{"compound": "orthorhombic CdInCrS4", "space_group": "#74", "method": "r²SCAN", "volume [Å^3/atom]": 21.3}
{"compound": "ErCu3S3", "space_group": "R-3", "method": "HSE", "remark": "4f levels left out", "calculated energy band gap [eV]": 2.32}
{"compound": "hexagonal Mg2Ge3O8", "space_group": "#186", "method": "DD-r²SCANH with spin-orbit coupling", "calculated energy band gap [eV]": 6.40}
{"compound": "double perovskite Sr2CoTeO6", "method": "PBEsol+DMFT at 600 K with no U on the anions, paramagnetic, at long wavelengths", "zero-frequency electronic refractive index n(0) within DMFT": 2.083}
{"compound": "rhombohedral Ce3Pt4", "space_group": "#148", "method": "r²SCAN", "ΔEf [eV per atom]": -1.18}
{"compound": "Mn6Co6Ga3Ge", "space_group": "R3m", "method": "r²SCAN", "volume [Å^3/atom]": 12.1}
{"compound": "Ba4ZrNb9O18", "space_group": "I4/mmm", "method": "r²SCAN", "modulus of rigidity (G) [GPa]": 115, "Young's modulus [GPa]": 286}
{"compound": "Ti2SiC MAX phase", "method": "r²SCAN", "clean-limit London penetration depth (r2SCAN, with any spin-orbit correction) [nm]": 49, "r2SCAN superconducting coherence length in the clean limit, including any spin-orbit correction [nm]": 2135, "electron–phonon coupling constant times mean square phonon energy (r2SCAN, including any spin–orbit correction) [meV²]": 511, "logarithmic moment ω_log of the Eliashberg spectral function at the r2SCAN level, after any spin-orbit correction [meV]": 27.4}